1. calcium hexafluorophosphate in P-4m2: r2SCAN+rVV10 average QTAIM charge of Ca 1.75 e, average QTAIM charge of P 3.99 e, average QTAIM charge of F -0.81 e
2. LaNiRhSi2 in I-4m2: r2SCAN magnitude of e²qQ/h at the Ni site 13.7 MHz, maximum nickel nuclear quadrupole resonance (NQR) frequency 6.87 MHz, electric field gradient Vzz at Rh -4.92 ×10²¹ V/m², (Vxx − Vyy)/Vzz at the Rh site 0.00, electric field gradient Vzz at Si 2.64 ×10²¹ V/m², (Vxx − Vyy)/Vzz at the Si site 0.51
3. V5B2S in I4/mcm: r2SCAN average QTAIM charge of V 0.89 e, average QTAIM charge of B -1.39 e, average QTAIM charge of S -1.68 e
4. Cs8Sb2Se in Immm: r2SCAN+rVV10 5p orbital population per Cs atom (occupied states) 6.0, centre of gravity of the occupied Cs 5p states with respect to the top of the valence band -10.04 eV, 5s orbital population per Sb atom (occupied states) 1.8, centre of gravity of the occupied Sb 5s states with respect to the top of the valence band -7.15 eV, 5p orbital population per Sb atom (occupied states) 4.8, centre of gravity of the occupied Sb 5p states with respect to the top of the valence band -0.39 eV
5. RaPoI in Immm: r2SCAN shifted to the HSE06 gap+SOC n∞ 2.39, ion-clamped dielectric constant 5.70, RI at 589 nm 2.26, static electronic birefringence 0.633, double refraction for 589 nm light 0.406, energy at which direct absorption first reaches 1 per micrometre 1.45 eV
6. BaPbNiF6 in P3: r2SCAN+U mh (∥ ab) 9.4 m₀, effective mass of holes in the c direction 9.1 m₀
7. ScRuPtAl in F-43m: r2SCAN 3d orbital population per Sc atom (occupied states) 1.9, normalized first moment of the occupied Sc 3d projected density of states about EF -3.14 eV, 4d orbital population per Ru atom (occupied states) 7.6, normalized first moment of the occupied Ru 4d projected density of states about EF -2.37 eV, 5d orbital population per Pt atom (occupied states) 8.9, normalized first moment of the occupied Pt 5d projected density of states about EF -4.51 eV
8. Y9Mg5Rh4 in P4/mmm: r2SCAN 4d orbital population per Y atom (occupied states) 2.2, normalized first moment of the occupied Y 4d projected density of states about EF -1.75 eV, 4d orbital population per Rh atom (occupied states) 8.5, normalized first moment of the occupied Rh 4d projected density of states about EF -2.49 eV
9. BaLaRh2N2 in P-4m2: r2SCAN ρ × λ (worst axis) 165 ×10⁻¹⁶ Ω m²
10. Ca4GeAs in P4/mmm: r2SCAN ρ × λ (worst axis) 33.4 ×10⁻¹⁶ Ω m²
11. Zr5TiIr6 in C2/m: r2SCAN unscreened intraband plasma energy 3.57 eV, unscreened plasma energy (minimum over polarisation directions) 2.40 eV, energy of the lowest plasmon mode 13.30 eV, solar absorptance of an opaque sample 45 %, daylight transmittance of a 10 nm film 19 %, bandwidth of hyperbolic dispersion 0.00 eV
12. K4CaBr6 in R-3c: r2SCAN+rVV10 E(VB) − E(VB−1) 0.00 eV